First-principles data

## Rh(BF$_4$)F$_2$ (space group C2/m, #12)
r2SCAN results
volume: 12.6 Å³/atom

## Sn$_2$SiO$_6$ (space group P2$_1$/c, #14)
r²SCAN+rVV10 results
volume: 11.4 Å³/atom

## La$_2$Rh$_3$Bi$_2$ (space group I2$_1$3, #199)
r2SCAN results
volume: 24.7 Å³/atom

## MgMnO$_2$ (space group I4$_1$/amd, #141)
r²SCAN+U results
volume: 10.2 Å³/atom

## ScFe (space group P6/mmm, #191)
r2SCAN results
volume: 18.4 Å³/atom

## TiVAs$_2$ (space group P$\bar{3}$m1, #164)
r2SCAN results
volume: 17.2 Å³/atom

## Mn$_2$CuGa (space group Fm$\bar{3}$m, #225)
r2SCAN results
volume: 13.7 Å³/atom

## NiMnO$_3$ (space group R3c, #161)
r2SCAN results
volume: 9.2 Å³/atom

## Fe$_3$Rh$_4$Sn (space group Im$\bar{3}$m, #229)
r2SCAN results
volume: 14.1 Å³/atom

## Nb3Rh2As2 (space group C2/m)
r²SCAN+rVV10 results
volume: 15.7 Å³/atom

## CrGe$_3$ (space group P$\bar{3}$m1, #164)
r2SCAN results
volume: 20.6 Å³/atom

## Sc$_3$AlTe$_6$ (space group P$\bar{3}$m1, #164), NM calculation
r²SCAN+rVV10 results
volume: 30.8 Å³/atom

## Ta3Al3Bi4 (space group Cm)
r²SCAN+rVV10 results
volume: 24.1 Å³/atom

## cobalt diphosphide (space group P2$_1$/c, #14)
r2SCAN results
volume: 12.9 Å³/atom

## Pd$_3$Si (space group Cmcm, #63), NM calculation
r2SCAN results
volume: 14.5 Å³/atom

## Ca$_2$ZrO$_3$ (space group P4/mmm, #123)
r2SCAN results
volume: 16.0 Å³/atom